Simulation summary

monoclinic In₄Ga₂P₃Sb₃ (C2), neutral Ga on the P site (Ga_P) (next to 1 Ga and 3 In), 24-atom host supercell, chemical potentials taken from the elemental phases by HSE (remark: doubtful: it includes the strain energy of another functional's geometry) → E_form 1.83 eV
tetragonal TiRhPtAu(100) surface (I4̄m2), film 9.9 angstroms in thickness by r²SCAN → work function Φ 4.59 eV
monoclinic AuAlS₂(110) surface (P2/c), film 6.3 angstroms in thickness by r²SCAN+D4 → theoretical smallest valence-to-conduction band gap at the same k-point 2.637 eV
HfZrTiNi4As4 (Pm) by GGA-PBEsol (remark: doubtful: the average over energy may be far from the value at the Fermi level itself, and can even change the other way) → electronic density of states near the Fermi level (within about 0.4 eV) 0.411 states/eV per atom
tetragonal AgIn₄AlTe₈ (P4̄2m), Bi-for-Te substitution (Bi_Te) (next to 1 Ag and 2 In), 1 in every 16 substituted by MVS (remark: doubtful) → total spin magnetic moment of the cell 0.995 μB
monoclinic ScAs₃S₆ (P2₁/m), Si-for-As substitution (Si_As) (site 3 of 3), 1 in every 12 substituted by B1WC (remark: doubtful) → theoretical largest energy gap near the Fermi level 0.698 eV
trigonal AuCuSn₂(101̄0) surface (P3̄m1), film 11.0 angstroms in thickness by r²SCAN+SOC → theoretical band-gap energy 0.00 eV
monoclinic LaCoC₂ (Cc) by r²SCAN → atomic volume 13.5 Å^3/atom
hexagonal RbAuTe(112̄0) surface (P6₃/mmc), film 4.7 angstroms in thickness by PET-OMat-S (machine-learned potential) → surface formation energy 0.06 J/m^2
Ti3Pd3Ge2Si (P-62m), (10-10) surface, 11.3 Å film by AM05 → electronic density of states near the Fermi level (within about 0.2 eV) 0.869 states/eV per atom
B1 neptunium monotelluride(110) surface, film 4.3 angstroms in thickness by PET-OMat-S (machine-learned potential) → surface formation energy 0.68 J/m^2
monoclinic Au₃Al₃Se₅S (Cm) by GGA-PBEsol → formation enthalpy -0.53 eV/atom
Ra2AsI (R-3m), (11-20) surface, 9.8 Å film by PET-MAD-S 1.6 (machine-learned potential) → surface formation energy 0.47 J/m^2
cubic RuRhAl₂ (Fm3̄m), neutral Rh-site vacancy (V_Rh), 32-atom host supercell, chemical potentials taken from the elemental phases by r²SCAN (remark: doubtful) → E_form 3.18 eV
Mg2RhAu (P4/mmm), (110) surface, 9.1 Å film by WC → theoretical band-gap energy 0.00 eV
Ga4NPAs2 (Amm2), neutral As-on-Ga antisite (next to 2 As and 2 P), 32-atom cell, from the pure elements by SevenNet-0 (machine-learned potential) → E_form 1.08 eV
TiRuAgAl (I-4m2) by GGA-PBEsol → formation enthalpy -0.29 eV/atom
tetragonal Y₅Ir₄Ni(101) surface (P4/mmm), film 9.8 angstroms in thickness by BEEF-vdW → electronic density of states near the Fermi level (within about 0.2 eV) 0.658 states/eV per atom
tetragonal NdCoSi₃ (I4mm) by r²SCAN+SOC → electronic density of states near the Fermi level (within about 0.4 eV) 0.699 states/eV per atom, max. atomic spin moment ms 2.860 μB, highest atom-resolved orbital moment mL in absolute value 1.689 μB
Ce2Si7 (Cmmm), (110) surface, 17.1 Å film by r²SCAN → mean NN distance 2.610 angstrom, film thickness t from the outermost nuclear positions 16.46 angstrom, shortest interatomic distance d_min 2.394 angstrom
Cu7Al (Fm-3m), neutral H interstitial, 32-atom cell, Al-rich by MS-PBEl (remark: doubtful: it includes the strain energy of another functional's geometry) → E_form 0.67 eV
trigonal Ta₅Mo₄ (P3̄m1), Hf-for-Ta substitution (Hf_Ta) (site 3 of 3), 1 in every 20 substituted by SG4 (remark: doubtful: it includes the strain energy of another functional's geometry) → substitution energy 0.53 eV
triclinic LiBaBiICl₅ (P1) by HSE → theoretical band-gap energy 4.34 eV
tetragonal LaAg₂Si₂ (I4/mmm), As-for-Si substitution (As_Si), 1 in every 10 substituted by rev-vdW-DF2 → electronic density of states near the Fermi level (within about 0.4 eV) 0.247 states/eV per atom
YNiO3 (R-3c), neutral Ni-on-Y antisite, 40-atom cell by HSE (remark: doubtful) → total spin magnetic moment of the cell 5 μB, max. atomic spin moment ms 1.782 μB
Y3Al (Pm-3m) by PET-MAD-S 1.6 (machine-learned potential) → atomic volume 27.3 Å^3/atom
KAuI4 (P21/c) by HSE → formation enthalpy -0.71 eV/atom
LuYO4 (Cm) by r²SCAN → atomic volume 12.5 Å^3/atom
orthorhombic Sr₂HfS₄(100) surface (Pbam), film 18.2 angstroms in thickness by HSE12s+SOC → theoretical smallest valence-to-conduction band gap at the same k-point 2.462 eV
tetragonal In₃PAsSb (P4̄m2) by Hartree-Fock → theoretical largest energy gap near the Fermi level 5.443 eV, theoretical ε(lowest unoccupied) − ε(highest occupied) 5.443 eV
orthorhombic SrPd₂Al (Pmmn) by GGA-PBEsol → atomic volume 21.5 Å^3/atom
trigonal Ta₃Nb₄N₇ (P3m1) by DFT-LDA → theoretical ε(lowest unoccupied) − ε(highest occupied) 0.000 eV